crystal, symmetry, system, functional, remark, result, experiment
AlGa3O6, "R-3, rhombohedral", -, DFT (r2SCAN), -, V/N 9 Å3/atom, -
antiperovskite CInY3, -, -, r²SCAN+rVV10, -, E_form -0.7 eV atom⁻¹, -
CaPSbSi, "I212121, orthorhombic", -, DFT (r2SCAN), -, V/N 26 Å3/atom, -
hexagonal Al3Pu, "P63/mmc, hexagonal", -, DFT (r2SCAN), -, mass per unit volume 7.01 g/cc; ΔE vs. competing phases 8 meV atom⁻¹; cohesive energy Ec 3.88 eV atom⁻¹; DOS(EF) 0.80 per eV per atom, "density = 6.894 g/cm³ (hexagonal, form stable below 1188 K, X-ray density)"
BaO12Sr3Ti4, "I4mm, tetragonal", tantalum atom occupying a titanium lattice site, a hydrogen-like model (on r²SCAN's band mass), a hydrogen-like estimate, EC − ED (HSE06) 0.00 eV; ionisation energy of the defect's deepest level with respect to the nearer band edge (HSE06) 0.00 eV, -
Bi4Ti3O12, Cc, -, hybrid DFT (HSE06), -, E_form -2.1 eV atom⁻¹, -
Ni9ScU2(10-11) slab, "R3m, rhombohedral", -, DFT (r2SCAN), -, surface energy γ 2.1 J/m², -
Hf2NZr, "P63/mmc, hexagonal", -, DFT (r2SCAN), -, E_form -1.0 eV atom⁻¹, -
Fe5Co4Ge, R-3m, -, DFT (r2SCAN), -, incompressibility 207 GPa, -
TiNb7, I4/mmm, (112) surface, DFT (r2SCAN), -, surface energy γ 2.3 J/m², -
K2Ga4O7, P21/c, -, an optimally tuned hybrid (PBE-based), -, tuned amount of Fock exchange in the short range 29.6 %; quadratic spread of the Wannier function used to tune the functional 1.04 Å², -
Ga2Sc5Te2(100) slab, "Cmce, orthorhombic", -, DFT (r2SCAN), -, surface energy γ 0.4 J/m², -